Calculated properties

When interstitial H in amorphous In-Ga-Zn oxide (In:Ga:Zn = 4:2:3) (charge -1, with H bonded to Ga at 1.60 Å, Zn at 1.96 Å, and 2.34 Å from the nearest O) is calculated with r2SCAN meta-GGA (remark: a learned potential made the glass; this method's wavenumbers just missed their lab check), the highest harmonic wavenumber of H is 1712 cm-1 and the Bader charge of H is -0.41 e.
When Hf-N bond breaking at the oxidized surface of hafnium nitride (modeled by the cluster Hf(OH)3-NHHf(OH)3) by an aqueous F⁻ etchant (3 extra explicit H2O, [etchant] = 1 M, incoming ligand coordinates to the metal first) is calculated with LC-ωPBE-D3(BJ)/SMD//B3LYP-D4 (remark: this method missed its lab check; includes the metal's uptake of water; the metal may hold too few waters; forms with a further bridge, which can be much lower, were left out), the Gibbs energy of the reactant complex relative to the separated reactants (25 °C) is -131.4 kJ/mol, the Gibbs energy of the first transition state relative to the separated reactants (Hf-F forms and H transfer, 25 °C) is -126.0 kJ/mol, the Gibbs energy of the intermediate relative to the separated reactants (with the bond whole and a new group other than water on the metal, 25 °C) is -195.8 kJ/mol, the Gibbs energy of the second transition state relative to the separated reactants (Hf-N breaks, 25 °C) is -106.0 kJ/mol and the Gibbs energy of the product complex relative to the separated reactants (25 °C) is -219.9 kJ/mol.
When γ-TiH (P42/mmc, #131) is calculated with RPBE + Boltzmann transport with electron-phonon scattering (remark: the same calculation in r2SCAN missed its lab check on Hall coefficients for a constant mean free path; the lattice has imaginary phonons at 295 K in one or more functionals; so anisotropic that a polycrystal's value can lie far from the mean; may not be converged), the ordinary weak-field Hall coefficient at 295 K (negative if electron-like) (field along a) is 0.350 ×10⁻¹⁰ m³/C, the ordinary weak-field Hall coefficient at 295 K (negative if electron-like) (field along c) is 0.035 ×10⁻¹⁰ m³/C, the ordinary weak-field Hall coefficient at 295 K (negative if electron-like) (averaged over directions) is 0.245 ×10⁻¹⁰ m³/C and the phonon-limited Hall mobility at 295 K (from the means over directions) is 0.67 cm²/(V s).
When HfO2, polar orthorhombic phase (Pca21) ((001) film, -3% biaxial strain, homogeneous switching via Pbcm with O crossing the cation planes) is calculated with r2SCAN meta-GGA (remark: the same calculation in r2SCAN+rVV10 missed its lab check; real films switch at far lower fields), the intrinsic coercive field from the path's steepest slope (forward) is 17.8 MV/cm and the intrinsic coercive field from the path's steepest slope (backward) is 17.9 MV/cm.
When the decomposition of surface-bound CF3CHO to surface-bound CF3CO and hydrogen adatom on Ir(111) is calculated with harmonic transition-state theory on optB88-vdW//rev-vdW-DF2 (remark: the same calculation in rev-vdW-DF2 missed its lab check on barriers; the saddle is mainly another motion than the bond's breaking), the log10 of the forward rate constant in s⁻¹ (200 °C) is 10.7, the log10 of the forward rate constant in s⁻¹ (300 °C) is 11.0, the log10 of the forward rate constant in s⁻¹ (400 °C) is 11.2, the log10 of the backward rate constant in s⁻¹ (300 °C, per site at unit coverages) is 5.2 and the log10 of the reaction probability per collision from the gas (300 °C) is 0.0.
We ran r2SCAN meta-GGA on an O atom (neighbours Ga at 1.91 Å (which has 4 O), Ga at 1.91 Å (4 O), Zn at 2.01 Å (3 O), Zn at 2.14 Å (4 O); 2.68 Å from the defect) at an O vacancy holding one H (charge +1; as H on metal; the missing O was bonded to 1 Ga and 3 Zn; nearest metals Zn at 1.7 Å, Zn at 1.8 Å, Zn at 2.6 Å, Ga at 3.2 Å and Ga at 3.2 Å) in amorphous Ga-Zn mixed oxide with a molar Ga-to-Zn ratio of 1:1 (remark: not checked against measurements; a learned potential made the glass; includes a lasting rearrangement of the glass; without the cell's charged background, about 0.2 eV higher per unit of positive charge; with the core hole its sign may differ) and found that its initial-state O 1s binding-energy shift (relative to its element's mean in the defect-free film) is 0.86 eV and its initial-state O 1s binding-energy shift (relative to the same atom without the defect) is 0.96 eV.
We ran r2SCAN meta-GGA on substitutional Cl on the Ni site at the Σ3 (112)[1-10] symmetric tilt grain boundary of CsCl-type NiAl (area per solute atom of 0.80 nm²) (remark: not checked against measurements) and found that its Rice-Wang change in the work of separation per solute atom (negative if embrittling) (solute at its most stable site on either fracture surface) is -5.42 eV, its change in the work of separation per area (solute at its most stable site on either fracture surface) is -1.08 J/m² and its free-surface segregation energy from a substitutional site in bulk NiAl (negative if bound) (solute at its most stable site on either fracture surface) is -6.04 eV.
When an In atom (bonded to 6 O; 2.38 Å from the defect) at interstitial H (charge -1; as a hydroxyl; nearest metals In at 2.4 Å, In at 2.5 Å, Ga at 2.8 Å, In at 2.9 Å and In at 3.0 Å) in amorphous In-Ga mixed oxide with a molar In-to-Ga ratio of 1:1 is calculated with HSE06 on r²SCAN geometries (remark: such values missed their lab check, which had only other elements; a learned potential made the glass; it may ionize in a larger cell; metals trap two of the electrons, and in HSE06 such forms are almost never as stable as charge +1; includes a lasting rearrangement of the glass), the quadrupole coupling C_Q of ¹¹⁵In is -144 MHz.
We ran RPBE ΔSCF on r²SCAN+rVV10 geometries on a surface O atom (bonded to 3 Ru, and to Al of the adsorbate; 0.1 Å above the adsorbate-free surface's top heavy atom) beside intact adsorbed AlH3(NMe3) on O-precovered Ru(0001) (0.25 ML, hcp sites, 2×2) (adsorbate coverage of 0.99 per nm²) (remark: its lab check passed, but had no case like this; at best metastable, as a reacted form is lower) and found that its core-level O 1s binding energy (from the Fermi level, calibrated to one measured line) is 530.43 eV.
When manganese on the gallium sublattice at the Ga-core 30° Shockley partial dislocation in GaAs (gallium arsenide) (F-43m, #216) (Burgers vector 1/6⟨112⟩, line along ⟨110⟩, glide plane (111), core structure: glide set, with its core atoms paired along the line, one defect per 16.0 Å of line) is calculated with r2SCAN meta-GGA, the distance from Mn to its nearest atom (at the core, charge -1) is 2.51 Å, the Löwdin charge of Mn (at the core, charge -1) is 1.08 e, the Hirshfeld moment of Mn (at the core, charge -1) is 4.40 μB, the distance of its best site from the core's centre (charge -1) is 3.3 Å and the excess Voronoi volume of its best site in the clean core (charge -1) is 5.0 %.
When a bilayer of α-In2Se3 (fourfold side down) sliding from AbBcA BaAcB to AbBcA CbBaC stacking (registry given bottom first, anions in caps) is calculated with rev-vdW-DF2 (remark: not checked against measurements; rough, as the gap is nearly or fully closed; a layer's own planes slip at some shifts, so it may keep its form only by symmetry), the change in the electrostatic potential step (vacuum above minus below) is -36.7 mV and the switchable 2D polarization (half the magnitude of the change in the vertical dipole per area) is 0.162 pC/m.
When CH3N adsorbate on IrSi(011) with Si termination, indexed with axes b < a < c is calculated with optB88-vdW//rev-vdW-DF2 (remark: the same calculation in rev-vdW-DF2 missed its lab check), the formation energy (against CH4(g), NH3(g) and H2(g)) is 1.20 eV.
When bis(ethylcyclopentadienyl)ruthenium adsorbed on a full inhibitor layer of 3-hexyne (bound by hexyne + H* → C6H11*; 3.0 per nm²) on hydroxylated monoclinic ZrO2(-111) with 4.5 bridging OH nm⁻² (lateral cell area: 1.33 nm²) is calculated with r²SCAN+rVV10 (remark: not checked against measurements), the molecular adsorption energy (negative if bound) is -0.68 eV.
We ran r²SCAN+rVV10 on monoclinic (P21/c) Hf0.5Zr0.5O2 with Pb on 3.12% of the cation sites and compensating vacancies on 1.56% of the O sites (stress-free, one quasi-random Zr16Hf15PbO63 cell) (remark: not checked against measurements) and found that its Hill bulk modulus is 162 GPa and its Hill shear modulus is 94 GPa.
When layered hexagonal (held flat) AlN with Zn on 8.33% of the cation sites and Ti on 8.33% of the cation sites (stress-free, one quasi-random Al40Zn4Ti4N48 cell) is calculated with r2SCAN meta-GGA (remark: not checked against measurements), the lattice constant a is 3.316 Å and the lattice constant c is 4.208 Å.
We ran PBE0-D3(BJ) on the gas-phase reaction HfCp2(NMe2)2 → HfCp2(NMe2) + NMe2 (remark: not checked against measurements) and found that its bond dissociation enthalpy at 298 K is 293.0 kJ/mol and its reaction entropy at 298 K and 1 bar is 201 J/(mol K).